DFT results

formula	space group	case	theory	remark	result
amorphous In-Ga-Zn oxide (In:Ga:Zn = 2:3:1)	-	O atom (neighbours Ga at 1.87 Å (which has 4 O), Ga at 1.88 Å (4 O), Ga at 1.92 Å (4 O); 2.9 Å from the defect) at an O vacancy (charge 0; the missing O was bonded to 1 In and 2 Ga; nearest metals Ga at 1.6 Å, In at 1.7 Å, Ga at 2.8 Å, Ga at 3.2 Å and Ga at 3.6 Å)	r2SCAN with half a core hole	such values missed their lab check; a learned potential made the glass; includes a lasting rearrangement of the glass	oxygen K-edge absorption threshold shift ΔE relative to the same atom in the absence of the defect 0.38 eV; O K-edge NEXAFS centroid shift referenced to the same atom without the defect 0.20 eV
near-interfacial O_i defect in a SiO₂/Si₃N₄ stack	-	depth of 1.4 Å in amorphous Si₃N₄ from interface 2, 2 Si neighbor(s) in charge state +2, 2 Si neighbor(s) in charge state -2	HSE	one site in one model; the glass itself may hold the carrier; includes a wider rearrangement of the stack; the defect moves or rebonds away from this site; not converged with the cell's size; its depth differs with its charge; this method missed its lab check	thermodynamic transition level ε(+2/+1) relative to the valence band maximum of amorphous Si₃N₄ 0.17 eV; trap depth below the conduction band of amorphous Si₃N₄, +2/+1 transition 4.28 eV; thermodynamic transition level ε(+2/+1) relative to the valence band maximum of amorphous SiO₂ 2.50 eV; trap depth below the conduction band of amorphous SiO₂, +2/+1 transition 4.97 eV
AlN (aluminum nitride)	P6₃mc	Al-site Ni at an a+c mixed threading dislocation (TMD), b = (1/3)⟨11-23⟩, u = [0001], gliding on (11̄00), lowest-energy core of those found, linear defect density 1/(10.0 Å)	r²SCAN	-	nearest-neighbour distance of Ni in the bulk, charge state -1 2.00 Å; Löwdin charge of Ni in the bulk, charge state -1 1.26 e; Hirshfeld μ(Ni), bulk site, charge state -1 1.59 μ_B
SiH(NMe2)3 adsorbed on bare In0.5Ga0.5As(110)	-	0.69 intact molecules per nm²	HSE06-D3//r2SCAN+rVV10	the same calculation in r2SCAN+rVV10 missed its lab check; the alloy is an ordered stand-in	electronic adsorption energy ΔE_ads, exothermic negative -1.22 eV
InGaZnO₄ (IGZO)	P2/m	Al_{Ga}-Li_{Zn} pair, ordered cations, spin moment of 1 μB in the 0 charge state and 0 μB in the -1 charge state	HSE	the pair isn't bound at some charges	mass-weighted displacement ΔQ between charge states 0 and -1 2.37 amu^½ Å; max. atomic displacement, 0/-1 0.13 Å
Ge (germanium)	-	C_{Ge}-V_{Ge} pair, at the measured lattice, charge -1, spin 1/2, about Cs symmetry, nucleus: Ge with 4 Ge at 2.45 to 2.46 Å, 5.81 Å from the atom with the most spin	HSE	sensitive to the k-mesh; the isotropic part lacks core polarization	principal HFCC A(⁷³Ge), smallest in magnitude -2.13 MHz; ⁷³Ge hyperfine principal value A_2 (ordered by magnitude) -2.37 MHz; largest-magnitude principal value of the ⁷³Ge hyperfine tensor -4.63 MHz
amorphous InGaO_x (In/Ga = 3/1)	-	O atom (bonded to 3 In; 2.73 Å from the defect) at an O vacancy holding one H (charge -1; as H on metal; the missing O was bonded to 3 In and 1 Ga; nearest metals Ga at 1.7 Å, In at 1.9 Å, In at 2.4 Å, In at 2.5 Å and In at 3.6 Å)	r²SCAN	not checked against measurements; a learned potential made the glass; it may ionize in a larger cell; metals trap two of the electrons, and in HSE06 such forms are almost never as stable as charge +1; without the cell's charged background, about 0.2 eV higher per unit of positive charge; with the core hole its sign may differ	initial-state contribution to the O 1s binding energy shift from the average over O atoms in the defect-free film -0.39 eV; initial-state contribution to the O 1s binding energy shift, referenced to the same atom with no defect present 0.01 eV
amorphous InGaO_x (In/Ga = 2/1)	-	In atom (bonded to 5 O; 2.72 Å from the defect) at an O vacancy with one H 2.8 Å away (charge -1; as H on metal; the missing O was bonded to 2 In and 2 Ga; the metals nearest to the vacant site are In at 1.8 Å, Ga at 1.9 Å, In at 2.2 Å, Ga at 2.5 Å and Ga at 3.6 Å)	r²SCAN	not checked against measurements; a learned potential made the glass; metals trap two of the electrons, and in HSE06 such forms are almost never as stable as charge +1; includes a lasting rearrangement of the glass; without the cell's charged background, about 0.2 eV higher per unit of positive charge; with the core hole its sign may differ	initial-state contribution to the In 1s binding energy shift from the average over In atoms in the defect-free film 0.45 eV; initial-state contribution to the In 1s binding energy shift, referenced to the same atom with no defect present 0.37 eV